DFT results

Randomly placed Si atoms on Mo sites in MoSi2 in I4/mmm (3.2 per 100 lattice sites, or 10% of the Mo sites, atoms at rest, averaged over directions) was studied in PBEsol + Kubo-Greenwood (remark: not checked against measurements; the true value may be far higher, owing to localization; the host has few or slow carriers, so it may be off severalfold), where its residual (zero-temperature) resistivity equals 308 μΩ cm and its residual electrical resistivity normalized by defect concentration equals 97 μΩ cm per % of sites. The reaction EtSH → SEt* + H* (by S-H scission, opening one of the surface's Si-O bonds; EtSH = ethanethiol) on amorphous SiO2 with 4.1 OH per nm² (1.45 nm² cell, gas at 10 Pa) was studied in transition-state theory on rev-vdW-DF2//r2SCAN+rVV10 (remark: this method missed its lab check on sticking probabilities; a lower path may exist; one patch of a glass that a learned potential made; the slab has a lower form; with estimated vibrations), where its log10(k/s⁻¹) from the adsorbed state at 250 °C equals -5.1. gaseous Mo(acac)2 (name: bis(acetylacetonato)molybdenum) was studied in ωB97M-V//ωB97X-D3(BJ) (remark: not checked against measurements; spin-contaminated), where its E(neutral) − E(anion) with both at the neutral equilibrium geometry equals 0.10 eV. Within TASK, an O vacancy next to 2 substitutional N on 2 neighboring O sites, near the interface of amorphous Al₂O₃ on amorphous InGaZnO₄ (2.0 Å into the amorphous Al2O3 from interface 1) (remark: one site in one model; one charge is only metastable; the glass itself may hold the carrier; includes a wider rearrangement of the stack; the same calculation in HSE06 missed its lab check) is found to have a (+4/+3) charge transition level above the VBM of amorphous InGaZnO₄ of -0.25 eV.